Calculated properties

tetragonal CsScSe4 (P4/nbm) was studied in r2SCAN+rVV10, where its m*_DOS (electrons) equals 2.5 mₑ, its conduction band effective density of states N_c at 300 K equals 9.7e+19 per cm³, its energy separation to the next conduction band equals 0.26 eV, its valence-band hole effective mass equals 0.44 mₑ, its density of states effective mass of holes equals 1.1 mₑ and its effective density of states for holes at T = 300 K equals 3.1e+19 per cm³.
monoclinic Hf2Mn3Si (C2/m) was studied in r²SCAN, where its elastic constant C11 equals 228 GPa, its elastic constant C12 equals 44.4 GPa, its elastic constant C13 equals 42.5 GPa, its elastic constant C22 equals 276 GPa, its elastic constant C23 equals 22.3 GPa and its elastic constant C33 equals 275 GPa.
tetragonal LaZn2Ga2 (P4/nmm) was studied in r²SCAN, where its lightness (L*) equals 80, its CIELAB a* equals 0.00, its CIELAB yellow-blue coordinate b* equals 1 and its chroma (C*_ab) equals 1.
orthorhombic Sc3IrAg2 (Cmmm) was studied in r²SCAN, where its DOS at E_F with SOC equals 0.59 per eV per atom.
Ti2TcGa (P4/mmm) was studied in r²SCAN, where its imaginary part of the interband dielectric function at 0.5 eV equals 27, its imaginary part of the interband dielectric function at 0.75 eV equals 26, its imaginary part of the interband dielectric function at 1 eV equals 29, its imaginary part of the interband dielectric function at 1.25 eV equals 32, its imaginary part of the interband dielectric function at 1.5 eV equals 27 and its imaginary part of the interband dielectric function at 2 eV equals 27.
orthorhombic MgNb2S4 (Pnnm) was studied in r2SCAN shifted to the HSE06 gap, where its theoretical energy difference ΔE (absorption onset minus band gap) equals 0.89 eV, its direct absorption onset at α = 10 μm⁻¹ equals 1.96 eV and its limiting efficiency of a 0.5-micrometre-thick solar cell based on the direct absorption spectrum equals 11.2 %.
Within r²SCAN, orthorhombic Y3Ni6Sn5 (Immm) is found to have a maximum ρλ over the transport axes of 19.4 ×10⁻¹⁶ Ω m².
monoclinic Sn4(C2O4)(PO4)2 (P2_1/c) was studied in r²SCAN, where its r2SCAN band gap without spin-orbit coupling equals 2.43 eV.
tetragonal CrFeCo2 (P4/mmm) was studied in r²SCAN, where its spectral reflectance R(λ) at 450 nm equals 69 %, its spectral reflectance R(λ) at 550 nm equals 66 %, its spectral reflectance R(λ) at 633 nm equals 63 % and its spectral reflectance R(λ) at 650 nm equals 63 %.
Within r²SCAN, monoclinic NaCePu2S4 (P2/m) is found to have an abs(m_spin) on Ce (SOC) of 1.02 μ_B, an abs(m_spin) on Pu (SOC) of 4.80 μ_B and a total spin moment (SOC included) of 1.15 μB per formula unit.
Within r2SCAN+rVV10, tetragonal magnesium telluride (I4/m) is found to have a basal-plane hole effective mass of 3.1 mₑ and a hole eff. mass (c direction) of 0.36 mₑ.
Sc8RhCu2 (C2/m) was studied in r²SCAN, where its ΔE_f equals -0.3 eV atom⁻¹.
orthorhombic La2CoP (Amm2) was studied in r²SCAN, where its average volume per atom equals 24 Å3/atom.
Y5Rh4Ir (P4/mmm) was studied in r²SCAN, where its bulk modulus B_0 equals 121 GPa.
rhombohedral Y3Ni2Ir7 (R-3m) was studied in r²SCAN, where its maximum ρλ over the transport axes equals 17.6 ×10⁻¹⁶ Ω m².
PbVO3Cl (Pnma) was studied in r2SCAN+rVV10, where its G-modulus equals 22.1 GPa, its Young's modulus E equals 57.7 GPa, its ν equals 0.31, its density ρ equals 6.08 g cm⁻³, its bulk modulus B equals 47.4 GPa and its universal elastic anisotropy index equals 5.5.